{"formula": "(001) Ta6WMo5 surface", "sg": "Immm", "case": "slab thickness = 20.3 Å", "xc": "BEEF-vdW", "remark": "doubtful: it includes the strain energy of another functional's geometry", "surface energy per unit area [J m⁻²]": 2.80}
{"formula": "(10-10) TaIrCo surface", "sg": "P63/mmc", "case": "slab thickness = 7.3 Å", "xc": "N12", "surface energy per unit area [J m⁻²]": 2.79}
{"formula": "(100) Sc5GeTe4 surface", "sg": "I4/m", "case": "slab thickness = 18.2 Å", "xc": "r2SCAN+D3(BJ)-ATM+SOC", "remark": "doubtful: it includes the strain energy of another functional's geometry", "surface energy per unit area [J m⁻²]": 0.96}
{"formula": "ScAu", "sg": "Pm-3m", "case": "(110) surface, 9.5 Å film", "xc": "HSEsol", "remark": "doubtful: it includes the strain energy of another functional's geometry", "surface energy per unit area [J m⁻²]": 1.35}
{"formula": "BaSrPd2P2", "sg": "P-3m1", "case": "(11-20) surface, 8.3 Å film", "xc": "mBEEF", "remark": "doubtful: it includes the strain energy of another functional's geometry", "surface energy per unit area [J m⁻²]": 0.87}
{"formula": "Cs2NaMnH6", "sg": "P-3m1", "case": "(11-20) surface, 12.4 Å film", "xc": "MS0", "remark": "doubtful: it includes the strain energy of another functional's geometry", "surface energy per unit area [J m⁻²]": 0.25}
{"formula": "(110) TiNb surface", "sg": "I4/mmm", "case": "slab thickness = 14.7 Å", "xc": "HISS", "remark": "doubtful: it includes the strain energy of another functional's geometry", "surface energy per unit area [J m⁻²]": 2.03}
{"formula": "(11-20) Pt2Cu3Al2 surface", "sg": "R3m", "case": "slab thickness = 5.5 Å", "xc": "EAM (force field)", "surface energy per unit area [J m⁻²]": 1.96}